Compound	Space group	System	Functional	Remark	Result	experiment
Pb5S2SeTe2	#160	-	rSCAN	-	hole eff. mass (directional harmonic avg.) 1.032 m_0	-
MgMnTe2	#156	-	LDA+U	not the ground state	hole eff. mass (directional harmonic avg.) 0.296 m_0; largest on-site spin moment 4.422 Bohr magnetons	-
MoSeS	#12	-	GFN1-xTB (tight binding)	doubtful: it relaxed to a cell whose proportions differ from the given one's by over 8%	hole eff. mass (directional harmonic avg.) 1.340 m_0	-
cuprite Cu2O	-	-	DFT-LDA	-	hole eff. mass (directional harmonic avg.) 0.307 m_0	hole mass = 0.56 m_e
ordered Sn0.5Ge0.5O2	#14	-	DFT-LDA	-	hole eff. mass (directional harmonic avg.) 1.632 m_0	-
PbCaSn2O6	#123	-	DFT (PBEsol)	doubtful	hole eff. mass (directional harmonic avg.) 1.716 m_0	-
ordered Hf0.75Zr0.25Se2	#115	-	TPSS	doubtful: the gap is so narrow that the bands may be inverted	hole eff. mass (directional harmonic avg.) 0.280 m_0	-
ordered Ga0.4Al0.6Sb	#44	-2.25% biaxial strain in the (100) plane	DFT-LDA	-	hole eff. mass (directional harmonic avg.) 0.128 m_0	-
SnZnO2	P4/nmm	-	rev-vdW-DF2	-	hole eff. mass (directional harmonic avg.) 0.685 m_0	-
ScGaO3	#161	-3% uniaxial strain along [0001], other dimensions held	DFT (PBEsol)	doubtful	hole eff. mass (directional harmonic avg.) 1.978 m_0	-
BaSrOS	#123	-	MS2	doubtful	hole eff. mass (directional harmonic avg.) 1.202 m_0	-
Li2S	Pnma	-	vdW-DF-C09	-	hole eff. mass (directional harmonic avg.) 0.723 m_0	-
NaBiHfTiO6	#216	-	DFT (PBEsol)	doubtful	hole eff. mass (directional harmonic avg.) 1.601 m_0	-
Sc4AlGaN6	C2	-	DFT (r2SCAN)	-	hole eff. mass (directional harmonic avg.) 0.477 m_0	-
ordered Ga0.5Al0.5As	#156	-	DFT (r2SCAN)	-	hole eff. mass (directional harmonic avg.) 0.203 m_0	-
GeSi9	R3m	+1.5% biaxial strain in the (0001) plane	GFN1-xTB (tight binding)	-	hole eff. mass (directional harmonic avg.) 0.304 m_0; strain-induced change in total energy 5.355 meV atom⁻¹; average of the two in-plane principal stresses (tension taken as positive) 2.500 GPa	-
YIn2Ga9N12	#1	+3% biaxial strain in the (010) plane	DFT (PBE)	doubtful	hole eff. mass (directional harmonic avg.) 0.327 m_0	-
Bi2Te2S	-	two-dimensional crystal, +1% biaxial strain in its plane	DFT (PBE)	-	hole eff. mass (directional harmonic avg.) 0.377 m_0; strain-induced change in total energy 1.276 meV atom⁻¹; mean in-plane 2D stress (positive = tensile) 0.803 N/m	-
BaTiO2S	P4/mmm	-	GLLB-SC	-	hole eff. mass (directional harmonic avg.) 0.638 m_0	-
BaSrMg4Bi4	P-3m1	+2.4% uniaxial strain along [1-100]	DFT (PBEsol)	doubtful: the gap is so narrow that the bands may be inverted	hole eff. mass (directional harmonic avg.) 0.067 m_0	-
ordered Ga0.5Al0.5N	#156	+1.6% biaxial strain in the (0001) plane	DFT (r2SCAN)	doubtful: two programs disagree under PBEsol	hole eff. mass (directional harmonic avg.) 0.746 m_0	-
cubic CsGeBr3	Pm-3m	-	TASK	-	hole eff. mass (directional harmonic avg.) 0.082 m_0	-
Sn4S5Se3	Pm	-	PBE+D3(BJ)	-	hole eff. mass (directional harmonic avg.) 0.589 m_0	-
manganite (HMnO2)	-	at 8 GPa	PBE+U	-	hole eff. mass (directional harmonic avg.) 2.661 m_0; largest on-site spin moment 3.813 Bohr magnetons	-
AlB2N3	#36	-	AM05	doubtful	hole eff. mass (directional harmonic avg.) 1.138 m_0	-
beta-NbNO	-	-	DFT (PBEsol)	doubtful	hole eff. mass (directional harmonic avg.) 1.218 m_0	-
Ga2Al3P2As3	#160	+3% uniaxial strain along [1-100], other dimensions held	DFT (PBEsol)	-	hole eff. mass (directional harmonic avg.) 0.199 m_0; strain-induced change in total energy 8.237 meV atom⁻¹; stress along the uniaxial loading direction (positive for tension) 4.042 GPa	-
half-Heusler ZrCoSb	F-43m	-	TASK	-	hole eff. mass (directional harmonic avg.) 1.098 m_0	-
HgPbSe2	P3m1	-	DFT (PBEsol)	-	hole eff. mass (directional harmonic avg.) 0.514 m_0	-
CaCd3Zn2S6	P3m1	-	DFT (PBEsol)	-	hole eff. mass (directional harmonic avg.) 0.563 m_0	-
ordered Ge0.25Si0.75O2	#5	+2% biaxial strain in the (001) plane	LAK	-	hole eff. mass (directional harmonic avg.) 2.372 m_0	-
Sr2SnS4	Ama2	+2% uniaxial strain along [100], other dimensions held	DFT (PBEsol)	-	hole eff. mass (directional harmonic avg.) 1.258 m_0; strain-induced change in total energy 1.558 meV atom⁻¹; stress along the uniaxial loading direction (positive for tension) 1.015 GPa	-